First-principles data

r²SCAN+rVV10 run on Bi₃AlSe₆ in Cmc2₁ finished: hull distance = 59 meV/atom, crystal binding energy relative to isolated atoms = 3.28 eV atom⁻¹, mass density = 6.76 g/cm^3, formation energy with SOC = -0.433 eV atom⁻¹
DFT-r2SCAN run on CuAg4S2 in R-3m finished: Cu 3d contribution to N(EF) in states per eV per Cu atom = 0.29, Ag 4d contribution to N(EF) in states per eV per Ag atom = 0.057, S 3p contribution to N(EF) in states per eV per S atom = 0.49